| crystal | symmetry | system | theory | remark | isotropic ²⁵Mg hyperfine coupling a [MHz] | axial ²⁵Mg hyperfine coupling b (A∥ = a + 2b) [MHz] |
|---|---|---|---|---|---|---|
| MgO | Fm-3m | Rh on Mg's site, charge 0, spin 1/2, about D4h symmetry, nucleus: Mg with 6 O at 1.98 to 2.12 Å, 4.26 Å from the atom with the most spin, mean of 2 alike | DFT-HSE06 | the isotropic part lacks core polarization | -4.79 | -0.43 |